First-principles data

When Ca1 P4 Rh6 (P6̄m2) is calculated with DFT (r2SCAN), the elastic stiffness C44 is 24.9 GPa.
We ran DFT (r2SCAN) on N1 Ti1 Zr1 (C2/m) and found that its elastic stiffness C15 is 44.1 GPa.
We ran DFT (r2SCAN) on Al1 Co4 Zr1 (F4̄3m) (remark: elastically unstable) and found that its elastic stiffness C11 is 141 GPa, its elastic stiffness C12 is 177 GPa and its elastic stiffness C44 is 34.7 GPa.
We ran DFT (r2SCAN) on B1 Ge6 V10 (P3̄1m) and found that its elastic stiffness C12 is 75.0 GPa.
When Ir5In2B4 (Cm) is calculated with DFT (r2SCAN), the elastic stiffness C46 is 0.0 GPa.
When La2ScGe2 (P4/mbm) is calculated with DFT (r2SCAN), the elastic stiffness C66 is 34.5 GPa.
We ran DFT (r2SCAN) on Mg1 Sc1 Zn6 (Amm2) and found that its elastic stiffness C44 is 1.7 GPa.
We ran DFT (r2SCAN) on V2Ga2Al7 (C2/m) and found that its elastic stiffness C35 is 8.1 GPa.
When Ru1 Ti5 Zn4 (P4/mmm) is calculated with DFT (r2SCAN), the elastic stiffness C33 is 156 GPa.
We ran DFT (r2SCAN) on BaMg4Zn4 (P42/nmc) and found that its elastic stiffness C44 is 3.3 GPa.
When La2NiCu3Ga4 (P-4m2) is calculated with DFT (r2SCAN), the elastic stiffness C12 is 47.1 GPa and the elastic stiffness C44 is 12.4 GPa.
We ran DFT (r2SCAN) on Mg8RuSn2 (Immm) and found that its elastic stiffness C33 is 83.3 GPa.
When Co1 Fe1 O6 Y2 (C2/m) is calculated with r2SCAN+U, the elastic stiffness C11 is 295 GPa, the elastic stiffness C12 is 110 GPa, the elastic stiffness C13 is 154 GPa, the elastic stiffness C22 is 313 GPa, the elastic stiffness C23 is 128 GPa and the elastic stiffness C33 is 327 GPa.
When Co3 Fe1 Ti2 (R3̄m) is calculated with DFT (r2SCAN), the elastic stiffness C14 is 34.5 GPa.
When BiMgAuTe3 (P21/m) is calculated with r2SCAN+rVV10, the elastic stiffness C46 is 4.9 GPa.
We ran DFT (r2SCAN) on Ge1 Ni1 Pr1 (Pnma) and found that its elastic stiffness C11 is 101 GPa.
We ran DFT (r2SCAN) on Co5 Pt1 (P4/mmm) and found that its elastic stiffness C33 is 228 GPa.
We ran DFT (r2SCAN) on Ag5 Al2 Zn2 (P1̄) and found that its elastic stiffness C24 is -9.2 GPa, its elastic stiffness C25 is -3.5 GPa and its elastic stiffness C35 is -1.5 GPa.
We ran DFT (r2SCAN) on Cr3 Rh2 Ru1 (P4/mmm) and found that its elastic stiffness C66 is 36.7 GPa.
We ran DFT (r2SCAN) on As4 Ir3 La2 Mg1 (P4̄m2) and found that its elastic stiffness C44 is 38.6 GPa.
When Al3 Fe2 Mn1 (Pmmm) is calculated with DFT (r2SCAN), the elastic stiffness C11 is 296 GPa, the elastic stiffness C12 is 94.4 GPa, the elastic stiffness C13 is 2.8 GPa, the elastic stiffness C22 is 167 GPa, the elastic stiffness C23 is 93.6 GPa and the elastic stiffness C33 is 295 GPa.
When La3 Ni7 Ru2 (R3̄m) is calculated with DFT (r2SCAN), the elastic stiffness C12 is 116 GPa, the elastic stiffness C13 is 85.4 GPa, the elastic stiffness C44 is 46.5 GPa and the elastic stiffness C14 is 2.1 GPa.
We ran r2SCAN+rVV10 on Ir1 Mo1 Se4 (P1) and found that its elastic stiffness C45 is 0.9 GPa, its elastic stiffness C46 is -0.3 GPa and its elastic stiffness C56 is 14.4 GPa.
When Ag1 Cu1 N1 Ni2 (P4/mmm) is calculated with DFT (r2SCAN), the elastic stiffness C11 is 338 GPa, the elastic stiffness C12 is 152 GPa, the elastic stiffness C13 is 123 GPa, the elastic stiffness C33 is 276 GPa, the elastic stiffness C44 is 57.6 GPa and the elastic stiffness C66 is 68.1 GPa.